Relaxed structures from a DFT study of the etch step O2(g) → 2 O (each on 1 Ta) (O2 breaking its O-O bond) on bare cubic TaN(100), distorted

They can include metastable forms and reference structures, such as a clean host or a free molecule. Learned potentials proposed many of the starting structures, and made any amorphous part.

A slab (N48O2Ta48, net moment 0.8 μB), relaxed in r2SCAN+rVV10 with the first 32 atoms held:
98
Lattice="12.4087 0 0 0 12.4087 0 0 0 20" pbc="T T F"
N 0 0 6
N 3.102 0 6
N 6.204 0 6
N 9.306 0 6
Ta 1.551 1.551 6
Ta 4.653 1.551 6
Ta 7.755 1.551 6
Ta 10.858 1.551 6
N 0 3.102 6
N 3.102 3.102 6
N 6.204 3.102 6
N 9.306 3.102 6
Ta 1.551 4.653 6
Ta 4.653 4.653 6
Ta 7.755 4.653 6
Ta 10.858 4.653 6
N 0 6.204 6
N 3.102 6.204 6
N 6.204 6.204 6
N 9.306 6.204 6
Ta 1.551 7.755 6
Ta 4.653 7.755 6
Ta 7.755 7.755 6
Ta 10.858 7.755 6
N 0 9.306 6
N 3.102 9.306 6
N 6.204 9.306 6
N 9.306 9.306 6
Ta 1.551 10.858 6
Ta 4.653 10.858 6
Ta 7.755 10.858 6
Ta 10.858 10.858 6
Ta 2.97 0.006 8.132
N 4.657 1.383 8.103
N 10.832 1.372 8.116
N 1.56 1.719 8.111
N 7.747 1.764 8.077
Ta 3.271 3.111 8.094
Ta 9.502 3.101 8.142
N 1.556 4.491 8.121
N 7.761 4.454 8.106
N 4.657 4.836 8.112
N 10.82 4.834 8.105
Ta 2.971 6.199 8.133
N 10.818 7.569 8.118
N 1.581 7.93 8.146
N 7.816 7.953 8.105
Ta 3.265 9.313 8.114
N 7.819 10.674 8.119
N 4.658 11.035 8.146
N 10.82 11.055 8.108
Ta 6.352 0.015 8.227
Ta 9.116 0.021 8.157
Ta 12.265 3.105 8.186
Ta 0.094 6.211 8.227
Ta 6.347 6.197 8.231
Ta 9.11 6.201 8.153
N 4.653 7.589 8.165
Ta 6.123 9.308 8.231
Ta 9.539 9.313 8.154
Ta 12.284 9.31 8.184
N 1.579 10.688 8.162
Ta 0.101 12.405 8.232
Ta 6.015 3.11 8.271
Ta 1.435 1.441 10.214
Ta 7.731 1.468 10.18
Ta 10.975 1.479 10.217
N 3.008 3.103 10.217
Ta 7.718 4.722 10.194
Ta 10.983 4.725 10.212
Ta 1.434 4.76 10.221
Ta 1.421 7.648 10.244
Ta 10.967 7.668 10.228
Ta 7.655 7.804 10.216
Ta 4.783 10.75 10.24
Ta 7.658 10.798 10.223
Ta 10.968 10.928 10.221
Ta 1.433 10.955 10.248
N 9.374 3.103 10.335
Ta 4.778 7.856 10.251
N 3.09 0.005 10.372
Ta 4.726 1.703 10.439
Ta 4.724 4.504 10.444
N 3.086 6.201 10.377
N 9.292 6.229 10.433
N 3.12 9.307 10.354
N 9.344 9.303 10.354
N 9.294 12.376 10.44
N 0.016 3.1 10.528
N 6.411 3.097 10.496
N 6.166 0.011 10.571
N 6.162 6.193 10.582
N 0.028 9.303 10.552
N 12.394 6.206 10.91
N 6.255 9.304 10.861
N 12.39 12.402 10.885
O 4.562 2.371 12.3
O 4.563 3.83 12.302

A slab (N48O2Ta48, net moment 0.1 μB), relaxed in r2SCAN+rVV10 with the first 32 atoms held:
98
Lattice="12.4087 0 0 0 12.4087 0 0 0 20" pbc="T T F"
N 0 0 6
N 3.102 0 6
N 6.204 0 6
N 9.306 0 6
Ta 1.551 1.551 6
Ta 4.653 1.551 6
Ta 7.755 1.551 6
Ta 10.858 1.551 6
N 0 3.102 6
N 3.102 3.102 6
N 6.204 3.102 6
N 9.306 3.102 6
Ta 1.551 4.653 6
Ta 4.653 4.653 6
Ta 7.755 4.653 6
Ta 10.858 4.653 6
N 0 6.204 6
N 3.102 6.204 6
N 6.204 6.204 6
N 9.306 6.204 6
Ta 1.551 7.755 6
Ta 4.653 7.755 6
Ta 7.755 7.755 6
Ta 10.858 7.755 6
N 0 9.306 6
N 3.102 9.306 6
N 6.204 9.306 6
N 9.306 9.306 6
Ta 1.551 10.858 6
Ta 4.653 10.858 6
Ta 7.755 10.858 6
Ta 10.858 10.858 6
Ta 3.095 0.187 8.12
Ta 9.325 0.157 8.126
N 1.362 1.541 8.117
N 7.576 1.507 8.11
N 1.725 4.671 8.13
N 7.937 4.697 8.128
N 10.654 4.665 8.119
Ta 6.182 6.004 8.102
Ta 12.385 6.011 8.121
Ta 3.106 6.4 8.106
Ta 9.313 6.398 8.123
N 1.355 7.706 8.106
N 7.561 7.733 8.105
N 11.04 7.742 8.138
N 1.715 10.899 8.133
N 4.453 10.875 8.129
N 7.925 10.868 8.147
N 10.671 10.852 8.137
Ta 6.194 12.223 8.118
Ta 12.379 12.247 8.126
N 4.836 1.532 8.158
N 11.03 1.551 8.163
Ta 9.301 2.989 8.24
Ta 6.208 3.233 8.21
Ta 12.401 3.23 8.238
N 4.472 4.652 8.187
N 4.816 7.743 8.23
Ta 3.084 9.175 8.204
Ta 9.298 9.178 8.237
Ta 12.406 9.412 8.24
Ta 3.119 2.996 8.266
Ta 6.176 9.407 8.267
Ta 1.584 1.645 10.207
Ta 7.807 1.632 10.203
Ta 10.785 1.645 10.243
Ta 4.555 1.679 10.238
Ta 7.724 4.53 10.207
Ta 1.46 4.561 10.215
Ta 10.863 4.563 10.214
N 3.02 6.218 10.244
N 6.299 6.194 10.242
Ta 7.857 7.844 10.2
Ta 10.883 7.847 10.227
Ta 1.579 7.877 10.194
Ta 4.77 10.731 10.223
Ta 1.505 10.777 10.22
Ta 7.733 10.765 10.225
Ta 10.955 10.755 10.232
N 3.105 0.021 10.366
N 9.3 0.003 10.384
Ta 4.661 4.67 10.426
N 9.329 6.219 10.374
N 12.394 6.189 10.385
Ta 4.669 7.755 10.444
N 0.008 12.406 10.386
N 6.206 12.388 10.367
N 6.183 3.055 10.611
N 3.132 9.348 10.597
N 12.376 3.043 10.67
N 9.293 3.14 10.723
N 3.058 3.183 10.659
N 6.259 9.23 10.669
N 9.349 9.362 10.658
N 0.026 9.274 10.755
O 4.654 5.463 12.246
O 4.685 6.926 12.248

A slab (N48O2Ta48, net moment 0.3 μB), relaxed in r2SCAN+rVV10 with the first 32 atoms held:
98
Lattice="12.4087 0 0 0 12.4087 0 0 0 20" pbc="T T F"
N 0 0 6
N 3.102 0 6
N 6.204 0 6
N 9.306 0 6
Ta 1.551 1.551 6
Ta 4.653 1.551 6
Ta 7.755 1.551 6
Ta 10.858 1.551 6
N 0 3.102 6
N 3.102 3.102 6
N 6.204 3.102 6
N 9.306 3.102 6
Ta 1.551 4.653 6
Ta 4.653 4.653 6
Ta 7.755 4.653 6
Ta 10.858 4.653 6
N 0 6.204 6
N 3.102 6.204 6
N 6.204 6.204 6
N 9.306 6.204 6
Ta 1.551 7.755 6
Ta 4.653 7.755 6
Ta 7.755 7.755 6
Ta 10.858 7.755 6
N 0 9.306 6
N 3.102 9.306 6
N 6.204 9.306 6
N 9.306 9.306 6
Ta 1.551 10.858 6
Ta 4.653 10.858 6
Ta 7.755 10.858 6
Ta 10.858 10.858 6
N 10.938 1.349 8.121
N 4.857 1.512 8.103
N 1.345 1.62 8.141
N 7.727 1.761 8.14
Ta 3.146 2.955 8.106
Ta 6.174 3.291 8.132
N 1.571 4.432 8.109
N 7.953 4.573 8.107
N 10.837 4.862 8.084
Ta 6.218 5.989 8.108
N 4.697 7.508 8.104
N 11.067 7.732 8.144
N 7.521 7.794 8.12
N 1.506 7.961 8.085
Ta 9.311 9.124 8.141
Ta 5.999 9.305 8.148
Ta 12.394 9.512 8.145
N 7.756 10.634 8.104
N 1.764 10.756 8.144
N 10.678 10.863 8.082
N 4.636 11.034 8.101
Ta 9.209 0.009 8.199
Ta 3.074 0.08 8.206
Ta 9.488 3.081 8.186
Ta 12.202 3.127 8.163
N 4.482 4.664 8.23
Ta 0.155 6.193 8.216
Ta 2.965 6.179 8.193
Ta 9.285 6.316 8.202
Ta 3.266 9.266 8.206
Ta 0.05 12.242 8.165
Ta 6.37 12.39 8.158
Ta 1.635 1.398 10.224
Ta 4.506 1.42 10.203
Ta 7.891 1.429 10.233
Ta 10.747 1.448 10.226
Ta 1.497 4.715 10.185
Ta 10.791 4.704 10.206
Ta 7.868 4.76 10.189
Ta 7.891 7.646 10.204
Ta 10.796 7.639 10.237
Ta 1.604 7.683 10.17
Ta 4.584 7.824 10.173
Ta 1.645 10.933 10.236
Ta 4.552 10.917 10.225
Ta 7.84 10.97 10.212
Ta 10.767 10.951 10.205
N 3.08 3.079 10.334
N 6.149 3.158 10.288
N 6.189 6.211 10.326
N 12.406 9.317 10.327
N 6.213 0.017 10.446
N 12.395 3.079 10.362
N 6.19 9.31 10.353
N 9.311 9.276 10.44
N 12.404 0.003 10.511
N 9.28 3.097 10.52
N 3.156 6.125 10.51
N 0.004 6.22 10.576
N 3.063 9.31 10.576
Ta 4.681 4.623 10.826
N 9.332 6.195 10.875
N 3.107 12.389 10.924
N 9.303 12.382 10.905
O 4.235 4.01 12.593
O 5.272 5.061 12.599
